Simulation summary

Q: What does r2SCAN meta-GGA give for C replacing O near the interface of an amorphous Al$_2$O$_3$ layer on amorphous InGaZnO$_4$ (z = 6.3 Å into amorphous InGaZnO$_4$, with z = 0 at interface 2) (remark: one site in one model; shallow levels aren't counted; includes a wider rearrangement of the stack)?
A: The stable charge across the gap of amorphous InGaZnO4 is 4 e.